Calculated properties

When BaIr5Si3 (Cmcm) is calculated with r²SCAN, the states at the Fermi level is 0.59 per eV per atom.
We ran r²SCAN+rVV10 on CsCuTcBr6 (P312) and found that its electron mass (in the ab plane) is 4.1 m_e.